DFT results

Q: What does HSE06 give for the point defect Sc_Zr in Zr2SbP (P6_3/mmc) (1 in 16)?
A: The density of states within about 0.4 eV of the Fermi energy is 0.291 states/eV per atom.